We ran r²SCAN+U on BaYCuFeO5 (P4mm) (calculated at 600 K) and found that its a-axis phonon thermal conductivity κ_ph is 3.2 W/m-K, its LTC along the b-axis is 3.2 W/m-K and its κ_ph ∥ c is 1.4 W/m-K.
We ran r2SCAN meta-GGA on cadmium beryllium selenide (CdBe2Se3) (Fdd2) (calculated at 600 K) and found that its a-axis phonon thermal conductivity κ_ph is 3.1 W/m-K, its LTC along the b-axis is 3.0 W/m-K and its κ_ph ∥ c is 3.0 W/m-K.
When ZnGa4As4S (R3m) (calculated at 300 K) is calculated with r2SCAN meta-GGA, the a-axis phonon thermal conductivity κ_ph is 22 W/m-K, the LTC along the b-axis is 22 W/m-K and the κ_ph ∥ c is 17 W/m-K.
We ran r2SCAN meta-GGA on BaBiO(AsO4) (P-1) (at 600 K) and found that its a-axis phonon thermal conductivity κ_ph is 1.3 W/m-K, its LTC along the b-axis is 1.5 W/m-K and its κ_ph ∥ c is 1.1 W/m-K.
We ran r2SCAN meta-GGA on Cu2CdSnSeS3 (Cm) (calculated at 300 K) and found that its a-axis phonon thermal conductivity κ_ph is 5.9 W/m-K, its LTC along the b-axis is 5.2 W/m-K and its κ_ph ∥ c is 5.2 W/m-K.
We ran r²SCAN+rVV10 on GeAsP (P21) (at 300 K) and found that its a-axis phonon thermal conductivity κ_ph is 20 W/m-K, its LTC along the b-axis is 20 W/m-K and its κ_ph ∥ c is 4.2 W/m-K.
When molybdenum oxide (MoO3) (Pna21) (calculated at 600 K) is calculated with r2SCAN meta-GGA, the a-axis phonon thermal conductivity κ_ph is 2.4 W/m-K, the LTC along the b-axis is 2.1 W/m-K and the κ_ph ∥ c is 4.2 W/m-K.
We ran r2SCAN meta-GGA on barium indium fluoride (BaIn2F8) (C2/m) (calculated at 300 K) and found that its a-axis phonon thermal conductivity κ_ph is 3.1 W/m-K, its LTC along the b-axis is 2.4 W/m-K and its κ_ph ∥ c is 3.5 W/m-K.
When NiCoGeO4 (Imma) (calculated at 300 K) is calculated with r²SCAN+U, the κ_L is 29 W/m-K, the isotopically pure κ_ph is 29 W/m-K, the lattice thermal conductivity at a grain size of 100 nm is 13 W/m-K, the phonon thermal diffusivity is 9.4 mm²/s, the constant-volume volumetric heat capacity ρc_v is 3.07 MJ/(m³ K) and the anharmonic linewidth/frequency (heat-capacity-weighted, %) is 1.2.
When Mo2Se3S (P3m1) (at 600 K) is calculated with r²SCAN+rVV10, the κ_L is 19 W/m-K, the isotopically pure κ_ph is 20 W/m-K, the lattice thermal conductivity at a grain size of 100 nm is 11 W/m-K, the phonon thermal diffusivity is 9.4 mm²/s, the constant-volume volumetric heat capacity ρc_v is 2.02 MJ/(m³ K) and the anharmonic linewidth/frequency (heat-capacity-weighted, %) is 0.60.
We ran r²SCAN+rVV10 on silver copper aluminum telluride (AgCuAl2Te4) (I-4) (calculated at 300 K) and found that its κ_L is 3.9 W/m-K, its isotopically pure κ_ph is 3.9 W/m-K, its lattice thermal conductivity at a grain size of 100 nm is 1.9 W/m-K, its phonon thermal diffusivity is 2.8 mm²/s, its constant-volume volumetric heat capacity ρc_v is 1.37 MJ/(m³ K) and its anharmonic linewidth/frequency (heat-capacity-weighted, %) is 1.6.
We ran r2SCAN meta-GGA on Sr3LaRhO6 (R-3c) (at 300 K) and found that its κ_L is 3.6 W/m-K, its isotopically pure κ_ph is 3.6 W/m-K, its lattice thermal conductivity at a grain size of 100 nm is 2.8 W/m-K, its phonon thermal diffusivity is 1.5 mm²/s, its constant-volume volumetric heat capacity ρc_v is 2.37 MJ/(m³ K) and its anharmonic linewidth/frequency (heat-capacity-weighted, %) is 2.2.
We ran r2SCAN meta-GGA on jadeite (NaAlSi2O6) (calculated at 600 K) and found that its a-axis phonon thermal conductivity κ_ph is 4.0 W/m-K, its LTC along the b-axis is 4.3 W/m-K and its κ_ph ∥ c is 5.8 W/m-K.
When Tb2CuGe4O12 (P-1) (calculated at 300 K) is calculated with r2SCAN meta-GGA, the κ_L is 4.1 W/m-K, the isotopically pure κ_ph is 4.1 W/m-K, the lattice thermal conductivity at a grain size of 100 nm is 2.9 W/m-K, the phonon thermal diffusivity is 1.8 mm²/s, the constant-volume volumetric heat capacity ρc_v is 2.31 MJ/(m³ K) and the anharmonic linewidth/frequency (heat-capacity-weighted, %) is 2.0.
When Cu2MgSiSe2S2 (C2) (calculated at 600 K) is calculated with r2SCAN meta-GGA, the κ_L is 2.1 W/m-K, the isotopically pure κ_ph is 2.1 W/m-K, the lattice thermal conductivity at a grain size of 100 nm is 1.3 W/m-K, the phonon thermal diffusivity is 1.0 mm²/s, the constant-volume volumetric heat capacity ρc_v is 1.99 MJ/(m³ K) and the anharmonic linewidth/frequency (heat-capacity-weighted, %) is 7.0.
We ran r2SCAN meta-GGA on Rb2GeSi3O9 (P63/m) (calculated at 300 K) and found that its a-axis phonon thermal conductivity κ_ph is 3.5 W/m-K, its LTC along the b-axis is 3.5 W/m-K and its κ_ph ∥ c is 5.4 W/m-K.